DFT results

methylated a-SiO2 (SiOCH model) with 2.8 Si-CH3 and 1.4 OH per nm², reaction C-H* + RuO4 → C-(RuO4·H)* at a full inhibitor layer of butanoic acid (bound by nPrCOOH + OH* → C4H7O2* + H2O; 0.7 per nm²), lateral cell area: 1.45 nm² | optB88-vdW//r2SCAN+rVV10 (remark: not checked against measurements; one patch of a glass that a learned potential made; the slab may have a lower form) | transition-state energy referenced to the reactants at infinite separation: 0.76 eV | ΔE‡ (from the adsorbed state): 1.21 eV | TS energy on the inhibited surface relative to that on the uninhibited surface, each at its best site: 0.07 eV | energy change of reaction from isolated reactants to adsorbed products: -0.76 eV
single Co atom adsorbed on clean GaN(10-10) | PBEsol (remark: the same calculation in r2SCAN+rVV10 missed its lab check on barriers; assumes that the spin changes freely along the path; functionals disagree on its spin) | lowest hopping diffusion barrier: 0.484 eV | activation energy for adatom hopping in the second easiest direction: 1.611 eV
asymmetric Σ3 (11-1)/(-1-15)[1-10] tilt grain boundary in CsCl-type RuAl | PBEsol + Landauer transport (remark: the same calculation in r2SCAN missed its lab check on pure metals' clean boundaries) | resistance-area product: 1.06 fΩ m² | mean electron reflection probability for incidence from the (11-1) grain: 59.9 % | mean electron reflection probability for incidence from the (-1-15) grain: 57.4 % | Landauer conductance per unit area: 0.5557 ×10¹⁵ S/m²
Si-doped Σ3 (112)[1-10] symmetric tilt grain boundary of fcc Rh, Rh-site substitution, d = 1.4 Å from the GB plane, GB area per solute 0.71 nm² | r2SCAN (remark: this method missed its lab check) | solute segregation energy, referenced to a substitutional site in bulk Rh (negative values favour segregation): -0.41 eV
non-polar orthorhombic HfO2 (space group Pbcn) co-doped with 6.25 cat.% Gd and 6.25 cat.% Nb, relaxed lattice parameters and positions (zero stress), one Hf28Gd2Nb2O64 SQS, no configurational averaging | HSE06 on r2SCAN+rVV10 geometries (remark: not checked against measurements) | energy relative to the polar orthorhombic Pca2_1 phase: -5.7 meV per formula unit
unsupported (001) nanosheet comprising 5 cationic layers of m-Hf0.5Zr0.5O2 (P21/c), plane-by-plane Hf/Zr ordering, uncovered surfaces | r2SCAN+rVV10 (remark: not checked against measurements) | effective coordination number (ECoN) of cation layer 1 from the higher-vacuum-level surface: 4.9 | effective coordination number (ECoN) of cation layer 2 from the higher-vacuum-level surface: 6.3 | effective coordination number (ECoN) of cation layer 3 from the higher-vacuum-level surface: 6.5 | effective coordination number (ECoN) of cation layer 4 from the higher-vacuum-level surface: 6.2 | effective coordination number (ECoN) of cation layer 5 from the higher-vacuum-level surface: 4.9
amorphous HfO2 with 6.7 OH per nm², reaction O-H* + HfCl4 → O-HfCl3* + HCl at a full inhibitor layer of butylphosphonic acid (bound by BuPO3H2 + OH* → PC4H10O3* + H2O; 3.3 per nm²), less one molecule per cell,, 1.19 nm² cell, gas at 10 Pa | transition-state theory on r2SCAN+rVV10 (remark: not checked against measurements; an unconfirmed saddle; one patch of a glass that a learned potential made; with estimated vibrations) | log10 of the net rate per site in s⁻¹ at 150 °C, ignoring competing reactions: 4.2 | log10 of the net rate per site in s⁻¹ at 250 °C, ignoring competing reactions: 4.1 | log10 of the net rate per site in s⁻¹ at 350 °C, ignoring competing reactions: 4.1
unsupported w-ZnO(11-20) film (P6_3mc, 3 cation layers), bare surfaces | HSE06 on r2SCAN+rVV10 geometries (remark: not checked against measurements) | specific surface energy (mean of both faces): 1.1 J/m^2 | formation energy E_f with respect to bulk wurtzite (P63mc): 653.1 meV per cation | magnitude of the vacuum-level step across the film: 0.00 eV
zinc indium gallium oxide (ZnInGaO4) (R3m, rhombohedral), nitrogen atom occupying an oxygen lattice site, site 3a, first coordination shell 3 × Ga, average site–Ga distance 1.91 Å | HSE06 (remark: not checked against measurements) | 300 K emission peak width (FWHM) for capture of a VBM hole by the -1 charge state: 0.60 eV
the aqueous cleavage of the Sn-O bond of Sn(OH)3-OSn(OH)3 (a cluster model of SnO2) by HF2⁻, 3 further explicit waters, etchant at 1 mol/L, a path on which the metal first binds the new group | ωB97M-V/C-PCM//B3LYP-D4 (remark: this method missed its lab check; includes the metal's uptake of water; the metal may hold too few waters; forms with a further bridge, which can be much lower, were left out) | product-complex free energy at 25 °C, referenced to the free reactants: -119.6 kJ mol⁻¹
In-Ga-Zn oxide (amorphous, 10:1:1 metal atomic ratio), O atom (neighbours In at 2.08 Å (which has 5 O), In at 2.11 Å (6 O), In at 2.16 Å (6 O)), defect-free, melt-quenched sample 2, broadened by 1 eV, energy scale aligned to the experimental peak of ZnO | r2SCAN with half a core hole (remark: such values missed their lab check; a learned potential made the glass) | O K-edge XANES onset energy at σ = 0.25 Mb: 530.92 eV | O K-edge XAS centroid (528–548 eV): 538.36 eV | O K-edge XAS peak position (1st of 2 peaks): 533.3 eV | O K-edge absorption peak energy (2nd of 2 peaks): 537.6 eV
hydroxylated β-Ga2O3(010), with 5.8 terminal OH and 5.8 bridging OH per nm², after replacing 11.6 OH per nm² by Br, removal of one surface atom as GaBr3(g), 1.37 nm² cell | r2SCAN+rVV10 (remark: not checked against measurements; a rebuilt layer, which a real surface needn't reach; an upper bound) | ΔE_rem (minimum over sites found, any ligands supplied by the surface): 1.03 eV
CH3CH* → CH2CH* + H* on Ir(111) | harmonic transition-state theory on rev-vdW-DF2 (remark: this method missed its lab check on barriers) | decadic logarithm of the forward rate coefficient in s⁻¹ at 200 °C: 10.2 | decadic logarithm of the forward rate coefficient in s⁻¹ at 300 °C: 10.7 | decadic logarithm of the forward rate coefficient in s⁻¹ at 400 °C: 11.0 | base-10 logarithm of the per-site reverse rate constant in s⁻¹ at 300 °C and unit coverages: 7.5
amorphous Ga-Zn-O with Ga:Zn = 2:1, O atom (bonded to 2 Ga and 1 Zn; 3.53 Å from the defect) at interstitial H (charge -1; as H on metal; nearest metals Ga at 1.6 Å, Ga at 2.1 Å, Ga at 2.9 Å, Zn at 3.1 Å and Zn at 3.2 Å) | HSE06 on r2SCAN geometries (remark: such values missed their lab check; a learned potential made the glass; usually not the lowest form at this charge; includes a lasting rearrangement of the glass) | ¹⁷O quadrupolar coupling constant C_Q: 3.91 MHz
Mo(110) with 3.6 Br per nm² on its terrace, etch step *MoBr2 + *Br → MoBr3(g) (the Mo is an adatom, and takes Br from the terrace), 1.12 nm² cell | r2SCAN+rVV10 (remark: other bonds change too) | Bader atomic charge of the reacting bromine atom in the transition-state structure: -0.57 e
gas-phase reaction BeEt2 → BeEt + Et | PBE0-D3(BJ) | Be-C bond distance to the departing ligand in the reactant complex: 1.688 Å | total Wiberg-Mayer bond order to the leaving ligand: 0.51 | relaxed stretching force constant of the bond being broken: 256 N/m | Σq_Bader over the atoms of the leaving ligand, reactant state: -0.84 e | electronic dissociation energy to frozen fragments: 398 kJ mol⁻¹